With B3LYP-D4/C-PCM, we obtain for transition state 1 in the aqueous-phase Ti–O scission of the TiO2 model cluster Ti(OH)F2-OTi(OH)3 by HF (3 further explicit waters, etchant at 1 mol/L, a path on which the metal first binds the new group; at this point: Ti-F forms and H transfer) a Ti-O distance (bond to the leaving group) of 1.998 Å, a magnitude of the imaginary frequency of 136 cm-1, a Ti-F distance (forming bond) of 2.399 Å and an angle between the forming bond and the bond to the leaving group of 85 degrees. Calculations on an unsupported 1.22-nm-thick nanosheet with (100) faces, made of AlPt (space group P213, #198) (film of 10 atomic layers, two mixed Al/Pt surfaces cut 0.92 Å above the underlying Al/Pt layer, top surface covered with an ordered nitrogen adlayer of 4.2 atoms nm⁻²) with r2SCAN meta-GGA (remark: the adsorbed layer is unstable against desorbing as molecules) yield a relaxed interlayer spacing (layers 1 and 2 from the top) of 0.809 Å, a relaxed interlayer spacing (layers 2 and 3 from the top) of 1.598 Å and a relaxed interlayer spacing (layers 3 and 4 from the top) of 0.868 Å.